First-principles data

fluorinated ZrO2(-111) (monoclinic, rearranged, with F) + 6.0 adsorbed HF per nm², removal of one surface atom as H2O(g), 1.33 nm² surface cell by RPBE//r²SCAN+rVV10 (remark: not checked against measurements; a rebuilt layer, which a real surface needn't reach; an upper bound) => energy of removal at the most favourable site found, using surface ligands where any are needed 0.93 eV
aqueous cleavage of the Si-O bond of Si(CH2SiH3)(OH)2-OSiH3 (a cluster model of a low-k film or a silane's monolayer) by water, neat H₂O, associative path, 3 added explicit H₂O by PBE0-D3(BJ)/SMD//B3LYP-D4 (remark: this method missed its lab check) => Gibbs free energy of activation ΔG‡ at 25 °C for the greatest climb from the reactants or any previously reached minimum 96.1 kJ/mol, common logarithm of the transition-state theory (TST) rate per bond per second in pure water at 25 °C -4.0
N adatom on free-standing monolayer InSe by rev-vdW-DF2 (remark: the same atoms are lower as another defect; such values missed their lab check) => (+1/0) charge transition level above the VBM 0.07 eV, (+1/0) charge transition level below the CBM 1.39 eV, (+1/0) charge transition level relative to the vacuum level -6.08 eV, (0/−1) charge transition level above the VBM 1.50 eV, (0/−1) charge transition level below the CBM -0.04 eV, (0/-1) charge transition level relative to the vacuum level -4.65 eV
reaction NbCp(CO)4(g) + 4 SiH3Cl(g) → NbSi2(s) + 5/3 CH3CCH(g) + 2 SiCl2(g) + 4 CO(g) + 31/6 H2(g) by rev-vdW-DF2 (remark: this method missed its lab check, putting depositions too far uphill) => electronic energy of reaction 6.73 eV, reaction Gibbs energy at 200 °C with all gaseous species at partial pressures of 1 bar 1.15 eV, reaction Gibbs energy at 300 °C with all gaseous species at partial pressures of 1 bar 0.09 eV, reaction Gibbs energy at 400 °C with all gaseous species at partial pressures of 1 bar -0.97 eV
CF3 adsorbed on hydroxylated α-quartz SiO2(0001) with 9.7 geminal OH groups per nm², adsorbed as the whole molecule, 0.70 per square nanometre by RPBE-D3//r²SCAN+rVV10 (remark: the same calculation in r2SCAN+rVV10 missed its lab check) => E_slab+ads − E_slab − E_ads,free -0.11 eV
cubic Laves phase CaPd2, r²SCAN geometry by r²SCAN + SOC + Boltzmann transport with a constant mean free path (remark: not checked against measurements) => orbital MR (B ⊥ I, Bλ = 100 T nm, three-axis average) 2.3 %, orbital MR (B ⊥ I, Bλ = 1000 T nm, three-axis average) 78 %, ordinary (orbital) longitudinal magnetoresistance averaged over three axes at a field–mean-free-path product of 100 T nm 1.4 %, ordinary (orbital) longitudinal magnetoresistance averaged over three axes at a field–mean-free-path product of 1000 T nm 32 %
amorphous In-Ga-Zn oxide (In:Ga:Zn = 5:1:6), O atom (bonded to 2 In and 1 Ga; 3.89 Å from the defect) at an O vacancy holding two H (charge +2; as one H on metal and a hydroxyl; the missing O was bonded to 1 In and 3 Zn; nearest metals Zn at 1.8 Å, In at 2.0 Å, Zn at 2.4 Å, Zn at 2.4 Å and In at 3.6 Å) by r2SCAN meta-GGA (remark: such values missed their lab check; a learned potential made the glass; includes a lasting rearrangement of the glass) => ¹⁷O quadrupole coupling C_Q (eQV_zz/h) 2.38 MHz, quadrupolar asymmetry 0.71
amorphous indium-zinc oxide (1:3 In:Zn), O atom (bonded to 4 Zn; 3.18 Å from the defect) at an O vacancy holding one H (charge +1; as H on metal; the missing O was bonded to 1 In and 3 Zn; nearest metals Zn at 1.9 Å, Zn at 1.9 Å, Zn at 2.5 Å, In at 2.7 Å and In at 3.3 Å) by HSE06 on r²SCAN geometries (remark: such values missed their lab check; a learned potential made the glass; the structure isn't a minimum in HSE06) => ¹⁷O quadrupole coupling C_Q (eQV_zz/h) 2.69 MHz